First-principles data

[transition-state theory on RPBE with PBEsol's prefactor] lone Ti ad-atom on Pd(111) (remark: the same calculation in r2SCAN+rVV10 missed its lab check on barriers; the program warned about an electronic state; the slab's magnetism may be an artefact): rate per path of hopping in the easiest direction (25 °C) = 2.8e+10 s⁻¹, rate per path of hopping in the easiest direction (100 °C) = 7.7e+10 s⁻¹
[transition-state theory on PBEsol with r2SCAN+rVV10's prefactor] lone Mg ad-atom on Ta(110) (remark: the same calculation in r2SCAN+rVV10 missed its lab check on barriers): rate per path of hopping in the easiest direction (25 °C) = 1.7e+10 s⁻¹, rate per path of hopping in the easiest direction (100 °C) = 4.2e+10 s⁻¹
[transition-state theory on RPBE with r2SCAN+rVV10's prefactor] single adsorbed Al atom on Al(111) surface-alloyed with Ga to 25% of the top layer (remark: not checked against measurements; the added element's arrangement is assumed): rate per path of hopping in the easiest direction (25 °C) = 3.4e+10 s⁻¹, rate per path of hopping in the easiest direction (100 °C) = 8.4e+10 s⁻¹